Formula, System, Method, Remark, ΔE(free molecule + empty glass → pre-reaction complex) [eV]
SiO₂ glass, "reaction Si-O + CH3OH → Si-OCH3 + H-O of one molecule with one Si-O bond, at one 1.63 Å bond picked for a low transition state, with the attacked Si bonded to 4 O, and the leaving O to 2 Si at an angle of 125° to the bond", rev-vdW-DF2 on r2SCAN+rVV10 geometries, not checked against measurements; a learned potential made the glass, -0.17
hydrogenated amorphous silicon carbonitride (SiCN:H) with 39% H (modelled as Si36N22C28H54), "reaction Si-H + H2O → Si-OH + H2 of one molecule with one Si-H bond, at one 1.49 Å bond picked for a low transition state, with the attacked Si bonded to 1 H, 2 N and 1 C, and the leaving H to 1 Si", r2SCAN on r2SCAN+rVV10 geometries, not checked against measurements; the glass is a bond-switching model, -0.27
glassy phosphosilicate network of composition Si₃₂P₄O₇₄ with 0.125 P atoms per Si, "reaction Si-O + HF → Si-F + H-O of one molecule with one Si-O bond, at one 1.63 Å bond picked for a low product, with the attacked Si bonded to 4 O, and the leaving O to 2 Si at an angle of 156° to the bond", PBE0-D3(BJ) on r2SCAN+rVV10 geometries, not checked against measurements; the glass is a bond-switching model, 0.10
CH₂-bridged OSG (SiCOH) with CH₂ at 25% of the bridging sites (modeled as Si₃₂C₁₆O₄₈H₃₂), "reaction Si-O + HF → Si-F + H-O of one molecule with one Si-O bond, at one 1.63 Å bond picked for a low transition state, with the attacked Si bonded to 3 O and 1 C, and the leaving O to 2 Si at an angle of 138° to the bond", r2SCAN+rVV10, not checked against measurements; the glass is a bond-switching model, -0.49
amorphous SiC:H with a hydrogen content of 42 at.% (simulation cell Si₄₀C₄₄H₆₀), "reaction Si-H + H2 → Si-H + H2 of one molecule with one Si-H bond, at one 1.47 Å bond picked for a low transition state, with the attacked Si bonded to 1 H and 3 C, and the leaving H to 1 Si", PBE0-D3(BJ) on r2SCAN+rVV10 geometries, not checked against measurements; the glass is a bond-switching model, -0.04
porous OSG low-k dielectric (SiCOH) with Si:CH3 = 3:2 (represented by Si₂₇C₁₈O₄₅H₅₄), "reaction Si-CH3 + H2 → Si-H + CH4 of one molecule with one Si-CH3 bond, at one 1.83 Å bond picked as typical, with the attacked Si bonded to 3 O and 1 C, and the leaving C to 3 H and 1 Si at angles of 110°, 110° and 112° to the bond", rev-vdW-DF2 on r2SCAN+rVV10 geometries, not checked against measurements; the glass is a bond-switching model, -0.10
borophosphosilicate glass (BPSG) with 3 B and 2 P atoms per 14 Si atoms (Si₂₈B₆P₄O₇₅ cell), "reaction P=O + NH3 → P(NH2)-OH of one molecule with one P=O bond, at one 1.45 Å bond picked for a low transition state, with the attacked P bonded to O at 1.45, O at 1.56, O at 1.57 and O at 1.58 Å, and the double bond's O to P at 1.45 Å, the 1st of 2 such", r2SCAN+rVV10, not checked against measurements; the glass is a bond-switching model, -0.57
amorphous SiBCN network in which 8% of the atoms are hydrogen (simulation cell Si₂₈B₂₄N₅₄C₈H₁₀), "reaction B-C + H2O → B-OH + H-C of one molecule with one B-C bond, at one 1.59 Å bond picked for a low transition state, with the attacked B bonded to 2 N and 1 C, and the leaving C to 3 B and 1 Si at angles of 99°, 116° and 126° to the bond", PBE0-D3(BJ) on r2SCAN+rVV10 geometries, not checked against measurements; the glass is a bond-switching model; this glass's gap and easiest reactions may be those of defects, -1.20